DFT results

We ran r2SCAN on a Ga atom (bonded to 4 O at 1.82 to 1.90 Å) (the lower in coupling of 2 such) in amorphous Ga-Zn oxide (Ga:Zn = 2:1) (defect-free, quenched sample 4) (remark: such values missed their lab check; a learned potential made the glass) and found that its ⁷¹Ga quadrupole coupling C_Q (eQV_zz/h) is -16.6 MHz and its EFG asymmetry parameter η is 0.79.

When a Ga atom (bonded to 5 O; 2.45 Å from the defect) at interstitial H (charge +1; as a hydroxyl; nearest metals Ga at 2.3 Å, Ga at 2.5 Å, In at 2.8 Å, Ga at 2.8 Å and In at 3.3 Å) in a-InGaO (In:Ga = 1:5) is calculated with LAK on r2SCAN geometries (remark: such values missed their lab check; a learned potential made the glass; includes a lasting rearrangement of the glass), the ⁷¹Ga quadrupole coupling C_Q (eQV_zz/h) is 18.7 MHz.

When a Ga atom (bonded to 5 O; 3.98 Å from the defect) at an O vacancy with one H 2.9 Å away (charge -1; as H on metal; the missing O was bonded to 1 In and 2 Ga; the metals nearest to the vacant site are Ga at 1.4 Å, Ga at 1.6 Å, In at 2.2 Å, Ga at 2.8 Å and Ga at 3.5 Å) in amorphous phase of In-Ga-Zn-O with 2:3:1 cation stoichiometry is calculated with LAK on r2SCAN geometries (remark: such values missed their lab check; a learned potential made the glass; metals trap two of the electrons, and in HSE06 such forms are almost never as stable as charge +1; the sign means little, as η is near 1), the ⁷¹Ga quadrupole coupling C_Q (eQV_zz/h) is -2.4 MHz.

We ran LAK on r2SCAN geometries on a Ga atom (bonded to 5 O; 2.89 Å from the defect) at an O vacancy with one H 2.9 Å away (charge -1; as H on metal; the missing O was bonded to 3 Ga; the metals nearest to the vacant site are Ga at 1.6 Å, Ga at 1.6 Å, Ga at 2.1 Å, Ga at 3.4 Å and Ga at 3.4 Å) in a-GaZnO (Ga:Zn = 5:1) (remark: such values missed their lab check; a learned potential made the glass; metals trap two of the electrons) and found that its ⁷¹Ga quadrupole coupling C_Q (eQV_zz/h) is -18.4 MHz.

We ran r2SCAN on a Ga atom (bonded to 4 O at 1.83 to 1.88 Å) (the lower in coupling of 2 such) in a-GaZnO (Ga:Zn = 1:1) (defect-free, quenched sample 8) (remark: such values missed their lab check; a learned potential made the glass) and found that its ⁷¹Ga quadrupole coupling C_Q (eQV_zz/h) is -8.0 MHz and its EFG asymmetry parameter η is 0.80.

When a Ga atom (bonded to 5 O; 3.92 Å from the defect) at interstitial H (charge -1; as a hydroxyl; nearest metals Ga at 2.5 Å, Zn at 2.7 Å, In at 2.7 Å, Ga at 3.0 Å and In at 3.0 Å) in amorphous phase of In-Ga-Zn-O with 1:4:1 cation stoichiometry is calculated with HSE06 on r2SCAN geometries (remark: such values missed their lab check; a learned potential made the glass; it may ionize in a larger cell; metals trap two of the electrons, and in HSE06 such forms are almost never as stable as charge +1; includes a lasting rearrangement of the glass), the ⁷¹Ga quadrupole coupling C_Q (eQV_zz/h) is -19.4 MHz.

When a Ga atom (bonded to 5 O; to 4 O without the defect; 2.49 Å from the defect) at interstitial H (charge -1; as H on metal; nearest metals Ga at 1.5 Å, Ga at 2.5 Å, Ga at 2.8 Å, Ga at 3.2 Å and Ga at 3.4 Å) in amorphous-phase Ga2O3 is calculated with r2SCAN (remark: such values missed their lab check; a learned potential made the glass; usually not the lowest form at this charge; the sign means little, as η is near 1), the ⁷¹Ga quadrupole coupling C_Q (eQV_zz/h) is -20.7 MHz and the EFG asymmetry parameter η is 0.90.

When a Ga atom (neighbours O at 1.82, 1.88, 1.91 and 1.92 Å; nearest metal Ga at 2.99 Å; 2.25 Å from the defect) at an O vacancy (charge +2; the missing O was bonded to 3 Ga; nearest metals Ga at 2.0 Å, Ga at 2.1 Å, Ga at 2.2 Å, In at 3.2 Å and Ga at 3.7 Å) in a-InGaO (In:Ga = 1:2) is calculated with HSE06 on r2SCAN geometries (remark: such values missed their lab check; a learned potential made the glass; includes a lasting rearrangement of the glass), the ⁷¹Ga quadrupole coupling C_Q (eQV_zz/h) is 34.1 MHz and the EFG asymmetry parameter η is 0.57.

When a Ga atom (bonded to 4 O; 3.77 Å from the defect) at interstitial H (charge -1; as a hydroxyl; nearest metals Ga at 2.6 Å, In at 2.7 Å, In at 2.8 Å, In at 3.0 Å and In at 3.4 Å) in amorphous phase of In-Ga-Zn-O with 3:2:1 cation stoichiometry is calculated with r2SCAN (remark: such values missed their lab check; a learned potential made the glass; it may ionize in a larger cell; metals trap two of the electrons, and in HSE06 such forms are almost never as stable as charge +1), the ⁷¹Ga quadrupole coupling C_Q (eQV_zz/h) is 15.3 MHz and the EFG asymmetry parameter η is 0.19.

We ran r2SCAN on a Ga atom (bonded to 5 O at 1.86 to 2.01 Å) in amorphous In-Ga-Zn oxide (In:Ga:Zn = 3:1:1) (defect-free, quenched sample 7) (remark: such values missed their lab check; a learned potential made the glass) and found that its ⁷¹Ga quadrupole coupling C_Q (eQV_zz/h) is -9.6 MHz and its EFG asymmetry parameter η is 0.41.

We ran HSE06 on r2SCAN geometries on a Ga atom (bonded to 4 O; to 5 O without the defect; 3.75 Å from the defect) at an O vacancy (charge +2; the missing O was bonded to 1 Ga and 3 Zn; nearest metals Zn at 2.1 Å, Ga at 2.3 Å, Zn at 2.5 Å, Zn at 2.7 Å and Zn at 2.9 Å) in a-GaZnO (Ga:Zn = 1:2) (remark: such values missed their lab check; a learned potential made the glass; includes a lasting rearrangement of the glass) and found that its ⁷¹Ga quadrupole coupling C_Q (eQV_zz/h) is -24.7 MHz.

We ran HSE06 on r2SCAN geometries on a Ga atom (bonded to 4 O; 3.74 Å from the defect) at an O vacancy (charge +2; the missing O was bonded to 2 Ga and 1 Zn; nearest metals Ga at 2.0 Å, Zn at 2.5 Å, Zn at 3.1 Å, Ga at 3.2 Å and Zn at 3.4 Å) in amorphous phase of In-Ga-Zn-O with 1:3:6 cation stoichiometry (remark: such values missed their lab check; a learned potential made the glass; includes a lasting rearrangement of the glass) and found that its ⁷¹Ga quadrupole coupling C_Q (eQV_zz/h) is -14.1 MHz.